First-principles data

Crystal	System	Functional	Remark	Result
a shorted capacitor of polar (Pca21) Hf0.5Zr0.5O2 (001) between W(110) electrodes	8 cation planes thick, ordered alloy, bcc W strained to fit the film, abrupt single-domain model, polarization counted from cubic fluorite, with La in place of all the outermost cations and 1/2 O removed for each outermost cation at its top interface, polarized away from the top interface, at the interface that the polarization points away from	r²SCAN+rVV10	not checked against measurements; the film reconstructed here	areal density of contacts between oxygen in the film and tungsten in the electrode 12.6 per nm²; shortest O(film)–W(electrode) distance 1.98 Å; interatomic distance averaged over O(film)···W(electrode) contacts 2.13 Å; areal density of contacts between lanthanum in the film and tungsten in the electrode 30.3 per nm²; shortest La(film)–W(electrode) distance 3.21 Å; interatomic distance averaged over La(film)···W(electrode) contacts 3.82 Å
shorted capacitor of polar (Pca21) Hf0.5Zr0.5O2 (001) on Ti-ended TiN(111) and under W(110)	8 cation planes thick, ordered alloy, rock-salt TiN and bcc W strained to fit the film, abrupt single-domain model, polarization counted from cubic fluorite, polarized away from the top interface, at the interface that the polarization points away from	r²SCAN+rVV10	not checked against measurements; the film became distorted at an interface	areal density of contacts between oxygen in the film and tungsten in the electrode 18.9 per nm²; shortest O(film)–W(electrode) distance 2.08 Å; interatomic distance averaged over O(film)···W(electrode) contacts 2.18 Å; areal density of contacts between zirconium in the film and tungsten in the electrode 13.9 per nm²; shortest Zr(film)–W(electrode) distance 2.91 Å; interatomic distance averaged over Zr(film)···W(electrode) contacts 3.37 Å
shorted capacitor of polar (Pca21) Hf0.5Zr0.5O2 (001) on W(110) and under Mo(110)	8 cation planes thick, ordered alloy, bcc W and bcc Mo strained to fit the film, abrupt single-domain model, polarization counted from cubic fluorite, polarized toward the top interface, at the interface that the polarization points away from	r²SCAN+rVV10	not checked against measurements	areal density of contacts between oxygen in the film and tungsten in the electrode 18.9 per nm²; shortest O(film)–W(electrode) distance 2.07 Å; interatomic distance averaged over O(film)···W(electrode) contacts 2.18 Å; areal density of contacts between hafnium in the film and tungsten in the electrode 15.1 per nm²; shortest Hf(film)–W(electrode) distance 2.93 Å; interatomic distance averaged over Hf(film)···W(electrode) contacts 3.51 Å
short-circuited WN(0001)/ZrO2(001)/WN(0001) capacitor with a polar Pca2_1 film and W-terminated electrodes	8 cation planes thick, NiAs-type WN strained to fit the film, abrupt single-domain model, polarization counted from cubic fluorite, at the interface that the polarization points away from	r²SCAN+rVV10	not checked against measurements; the electrode is strained by up to 6.8%; the film reconstructed here	areal density of contacts between oxygen in the film and tungsten in the electrode 15.0 per nm²; shortest O(film)–W(electrode) distance 2.10 Å; interatomic distance averaged over O(film)···W(electrode) contacts 2.14 Å; areal density of contacts between zirconium in the film and tungsten in the electrode 30.0 per nm²; shortest Zr(film)–W(electrode) distance 3.16 Å; interatomic distance averaged over Zr(film)···W(electrode) contacts 3.51 Å
(001)-oriented polar orthorhombic ZrO2 (space group Pca2_1) between short-circuited (110)-oriented tungsten electrodes	6 cation planes thick, bcc W strained to fit the film, abrupt single-domain model, polarization counted from cubic fluorite, at the interface that the polarization points away from	r²SCAN+rVV10	not checked against measurements	areal density of contacts between oxygen in the film and tungsten in the electrode 17.5 per nm²; shortest O(film)–W(electrode) distance 2.04 Å; interatomic distance averaged over O(film)···W(electrode) contacts 2.16 Å; areal density of contacts between zirconium in the film and tungsten in the electrode 28.8 per nm²; shortest Zr(film)–W(electrode) distance 2.99 Å; interatomic distance averaged over Zr(film)···W(electrode) contacts 3.47 Å